First-principles data

cubic Ba₂PuTcO₆ [Fm-3m] by r2SCAN+U → mean atomic volume 15.1 A^3/atom
CaAl3 [R-3m] by r2SCAN → mean atomic volume 20.3 A^3/atom
cubic Hf₃Ni [Pm-3n] by r2SCAN → imaginary part of the interband dielectric function at 0.5 eV 70, imaginary part of the interband dielectric function at 0.75 eV 63, imaginary part of the interband dielectric function at 1 eV 37, imaginary part of the interband dielectric function at 1.25 eV 30, imaginary part of the interband dielectric function at 1.5 eV 28, imaginary part of the interband dielectric function at 2 eV 30
orthorhombic NiPt₃ [Pnma] by r2SCAN → net magnetization 0.49 μB/atom
hexagonal Li₂Sb [P-62c] by r2SCAN → minimum lithium–antimony bond distance d_min 2.83 angstrom
monoclinic CsAgVBr₆ [C2] by r2SCAN+U+rVV10 → formation energy from the elements -0.99 eV/atom
CrTeSe [C2/m] by r2SCAN+rVV10 → number of electrons in occupied 3d states per Cr atom 4.9, DOS-weighted average of E − E_F over occupied Cr 3d states -1.84 eV, number of electrons in occupied 5s states per Te atom 1.8, DOS-weighted average of E − E_F over occupied Te 5s states -10.88 eV, number of electrons in occupied 5p states per Te atom 4.2, DOS-weighted average of E − E_F over occupied Te 5p states -2.44 eV
Dy2Sb5 [P21/m] by r2SCAN+rVV10 → number of electrons in occupied 5d states per Dy atom 2.2, DOS-weighted average of E − E_F over occupied Dy 5d states -2.61 eV, number of electrons in occupied 5s states per Sb atom 1.6, DOS-weighted average of E − E_F over occupied Sb 5s states -9.31 eV, number of electrons in occupied 5p states per Sb atom 3.4, DOS-weighted average of E − E_F over occupied Sb 5p states -2.84 eV
monoclinic LaRuP₂ [P2₁/m] by r2SCAN → average volume of lanthanum atoms by Bader partitioning 21.6 Å^3, average volume of ruthenium atoms by Bader partitioning 16.2 Å^3, average volume of phosphorus atoms by Bader partitioning 21.3 Å^3
Li2Sr3Tl [P-3m1] by r2SCAN → imaginary part of the interband dielectric function at 3 eV 3.8, imaginary part of the interband dielectric function at 5 eV 1.8
orthorhombic Cs₄Cu₂BiAs [Amm2] by HSE06 → computed bandgap energy 1.61 eV
cubic Cr₃Ga [Pm-3n] by r2SCAN → B_0 92 GPa